Calculated properties

1. zinc(II) selenide, defect pair of an interstitial H atom and a substitutional Cl impurity at the Se site (H$_{\mathrm{i}}$–Cl$_{\mathrm{Se}}$), charge state 0, C_2v symmetry: HSE06 at r2SCAN's lattice ⟨d(H–Zn)⟩ (defect H, 2 neighbors, 64-site cell, 1 k-point) 1.702 Å, ⟨d(Cl–Zn)⟩ (defect Cl, 2 neighbors, 64-site cell, 1 k-point) 2.369 Å